Calculated properties

Anh-B (Mg14Si5O24), +2% (001) biaxial strain, out-of-plane dimension fixed by HSE06 => mean distance to the nearest neighbour 1.831 Å, shortest distance from Mg to its first shell of neighbours 2.013 Å, longest distance from Mg to its first shell of neighbours 2.304 Å